B3LYP-D4/C-PCM with 12 explicit outer waters predicts that aqueous H3P2O7⁻ (singlet, protonated at phosphoryl O ×3; ligand, in any protonation state: pyrophosphate) (remark: a species often fell apart among outer waters) has a mean count of donated hydrogen bonds to outer-sphere water of 3 and a mean count of accepted hydrogen bonds from outer-sphere water of 8.3. B3LYP-D4/C-PCM with 12 explicit outer waters gives aqueous F⁻ (singlet) a mean count of donated hydrogen bonds to outer-sphere water of 0.0 and a mean count of accepted hydrogen bonds from outer-sphere water of 4.3. B3LYP-D4/C-PCM with 12 explicit outer waters gives the water-solvated anion C6H14NO3⁻ (singlet, protonated at alcohol O ×2; ligand, in any protonation state: triethanolamine) a mean count of donated hydrogen bonds to outer-sphere water of 0.0 and a mean count of accepted hydrogen bonds from outer-sphere water of 6. B3LYP-D4/C-PCM with 12 explicit outer waters predicts that the water-solvated anion CH3S⁻ (singlet; ligand, in any protonation state: methanethiolate) (remark: a structure keeps a stray imaginary mode) has a mean count of donated hydrogen bonds to outer-sphere water of 0.0 and a mean count of accepted hydrogen bonds from outer-sphere water of 4.7.